DFT results

Crystal; Symmetry; System; Method; Remark; Result
B3 aluminum phosphide(110) slab; -; thickness t = 11.6 Å; HSE06@PBE; -; E_vac − E_CBM 4.25 eV
Ti2HfBa3O9; #8; neutral Ba vacancy (VBa) (site 1 of 3), 30-site supercell; DFT-HSE06; doubtful: the moment doesn't fit the electron count, so bands are partly filled on this k-mesh; "calculated largest gap near EF 3.038 eV; calculated E_LUMO − E_HOMO 0.000 eV; total magnetization of the cell 1 μ_B; highest spin magnetic moment among all atomic sites 0.209 μ_B"
Cd3ZnCl8; C2/m; sheet, 2 layers; MACE-MPA-0+D3(BJ) (machine-learned potential); -; cleaving energy 0.21 J/m^2
ordered Cd0.5Hg0.5Te(11-20) slab; #156; thickness t = 9.2 Å; PBE+D3; -; surface energy γ 0.25 J/m^2